First-principles data

- ZnFe<sub>2</sub>HfO<sub>6</sub> (R3): PET-OMat-S (machine-learned potential) volume 11 Å³/atom
- beta-tin elemental silicon: PET-OMAD-S (machine-learned potential) lowest optical phonon at the zone centre (negative if imaginary) 139.3 cm⁻¹
- Zr<sub>5</sub>CuPb<sub>3</sub> (P6<sub>3</sub>/mcm), under 1 GPa: PBE (remark: without LO-TO splitting) highest zone-center phonon frequency 227 cm-1
- GdCuPt<sub>6</sub>O<sub>8</sub> (Pm-3): PBE+U lattice constant a 5.849 Å
- InScNAs (P3m1): PET-OMat-S (machine-learned potential) (remark: without LO-TO splitting) highest zone-center phonon frequency 448 cm-1
- ordered Ge<sub>0.25</sub>Si<sub>0.75</sub>O<sub>2</sub> (Cmmm), (001) plane strained biaxially by +1.6%, remaining dimensions unchanged: PBE hole mass (harmonic mean over directions) 1.329 m_e
- 8H-ZnS (P63mc): HSE06@PBE calculated band gap 3.4 eV; vs lab value: band gap 3.83 eV (8H)
- ScCu2InO4 (C2/m): PBEsol lowest optical phonon at the zone centre (negative if imaginary) 60.53 cm⁻¹
- YAlN<sub>2</sub> (P3m1): PBEsol formation energy -1.4 eV/atom
- ordered PbSi<sub>1.5</sub>Ge<sub>2.5</sub> (R3m): r²SCAN+rVV10 (remark: doubtful: it includes the strain energy of another functional's geometry) formation energy 0.2 eV/atom
- tungsten semicarbide (W<sub>2</sub>C) (Pnnm): PBEsol transverse speed of sound in a polycrystal 3.265 km/s, elastic Debye temperature 469.4 K; vs lab value: W2C (phase not stated): Debye temperature 330 K
- ordered InSe<sub>0.5</sub>S<sub>0.5</sub> (P-6m2): LDA hole mass (harmonic mean over directions) 0.149 m_e, shear modulus (Hill average) 17.71 GPa, Young's modulus (Hill average) 45.48 GPa, elastic constant C11 75.27 GPa, elastic constant C12 26.42 GPa
- Nb<sub>3</sub>Ti<sub>2</sub>Si<sub>3</sub> (P6<sub>3</sub>/mcm): PBEsol formation energy -0.7 eV/atom
- Pb<sub>2</sub>ZrSnO<sub>6</sub> (Amm2): LDA (remark: doubtful: it includes the strain energy of another functional's geometry) energy relative to the Imm2 order 17.32 meV/atom
- Cr<sub>2</sub>MnSbO<sub>6</sub> (R3): PBE+U net magnetic moment 1.0 μB/atom
- SrLaCoO4 (Cmcm): PBE density of states within about 0.4 eV of the Fermi level 0.404 states/eV per atom, spin polarisation near the Fermi level -56.03 %